Simulation summary

When the (100) surface of yttrium scandium indium nitride YSc2InN4 (I-4m2) (4.6 Å slab) is calculated with PET-MAD-S 1.6 (machine-learned potential), the surface energy γ is 1.09 J/m^2.
We ran DFT-LDA on the (11-20) surface of Ag-Al compound AgAl3 (P-6m2) (7.2 Å slab) (remark: doubtful: it includes the strain energy of another functional's geometry) and found that its surface energy γ is 1.22 J/m^2.